{"compound": "Pt₂CuAl", "space_group": "P4/mmm, #123", "method": "DFT-PBE", "DOS near E_F (about ±0.4 eV) [states/eV per atom]": 0.224}